| Crystal | Functional | Remark | ΔE of dissociation at 0 K [eV] |
|---|---|---|---|
| gas-phase dissociation AlMe(OEt)⁺ → AlMe + OEt⁺ (rearranged) | ωB97M-V//ωB97X-D3(BJ) | not checked against measurements | 3.25 |